Calculated properties

1. Ni4ZrHf2Sb4 [I-42m]: MACE-MPA-0 (machine-learned potential) volume 20.2 Å3/atom
2. Ni7Cr [P4/mmm]: PBEsol volume 10.4 Å3/atom
3. AuCuY2Mg3 [C2], ordered, space group C2: PBEsol enthalpy of formation -0.33 eV per atom
4. TiCaF6 [Fm-3m], +2% biaxial (001) strain at constant perpendicular cell length: HSE06 calculated electronic band gap 6.94 eV
5. Zr7Y [Immm]: r²SCAN mean density of states in a window of roughly ±0.2 eV centred on EF 0.679 states/eV per atom
6. Ni4Nb2TaHfSi8 [I4mm], alternating spin-up and spin-down (110) planes: r²SCAN mean density of states in a window of roughly ±0.4 eV centred on EF 0.566 states/eV per atom, largest local magnetic moment (spin contribution) 0.000 μ_B
7. ScMn2Ga5 [I4/mmm], spins ferromagnetic: TM mean density of states in a window of roughly ±0.4 eV centred on EF 0.397 states/eV per atom, spin polarization ratio near the Fermi energy -13.49 %, largest local magnetic moment (spin contribution) 2.331 μ_B
8. In2Rh [I4/mcm]: MACE-MPA-0 (machine-learned potential) polycrystalline shear modulus in the Voigt-Reuss-Hill approximation 40.29 GPa, VRH Young's modulus 101.9 GPa, C11 117.3 GPa, C12 69.69 GPa, C13 35.18 GPa, C33 134.3 GPa
9. ordered Hg0.75Zn0.25Se0.5Te0.5 [Pmm2]: PET-OMAD-S (machine-learned potential) enthalpy of formation -0.24 eV per atom
10. Pb3ZnPd4Sr2 [P-4m2]: PBEsol (remark: without LO-TO splitting) maximum zone-center phonon frequency (no LO-TO splitting) 181 cm⁻¹
11. CuMoNbTi [Pmmm]: r²SCAN volume 15.5 Å3/atom
12. Al3Ru [P63/mmc], +2% equibiaxial strain in (11-20): r²SCAN avg. in-plane stress (+ = tension) 5.265 GPa
13. CuCsF6 [R-3], +1.5% equibiaxial strain in (10-10): r²SCAN volume 16.7 Å3/atom
14. In4Ni4Ru3FeMn4 [P-43m]: r²SCAN enthalpy of formation -0.08 eV per atom
15. V2MoO8 [Cmm2], +0.75% uniaxial strain along [100]: PBEsol calculated electronic band gap 0.75 eV
16. RuCoTi2Ge2 [Pmc21]: HSE06 enthalpy of formation -0.59 eV per atom
17. BN [P-6m2], [1-100] axis strained uniaxially by +3%: HSE06+BSE lowest direct exciton binding energy 0.642 eV, energy of the lowest optically active exciton 5.010 eV, n_BSE(589 nm) 2.195 [experiment: unstrained BN (hexagonal, P63/mmc): exciton binding energy = 150 meV (approximate); unstrained BN (zincblende, F-43m): refractive index = 2.117 (visible range)]
18. Pb2CdS3 [Amm2]: SevenNet-0 (machine-learned potential) lowest ω_opt(Γ) (< 0 if imaginary) -32.70 cm⁻¹
19. Pt2TiSe6 [C2/m]: r2SCAN+D3(BJ) hole effective mass (harmonic mean over directions) 0.668 m_0
20. Al4Pd2Sc3 [P-6], using the Sc3Pd2In4 cell parameters: HISS+SOC mean density of states in a window of roughly ±0.2 eV centred on EF 0.251 states/eV per atom
21. Ir3Ni2 [I4/mmm]: PET-OMat-S (machine-learned potential) C44 184.7 GPa, isotropic Poisson ratio (VRH) 0.279, longitudinal acoustic velocity (polycrystalline average) 5.126 km/s, speed of sound (shear waves, polycrystal) 2.837 km/s, Debye temperature ΘD from the average sound velocity 399.1 K
22. ordered K1.75Na0.25O [Imm2]: PBEsol calculated smallest direct gap 0.728 eV
23. La2Ir3CuGa4 [P-4m2], -2% biaxial strain in the (110) plane: HSE06 calculated electronic band gap 0.00 eV
24. Ti3Ta2C2N3 [P3m1]: r²SCAN enthalpy of formation -1.03 eV per atom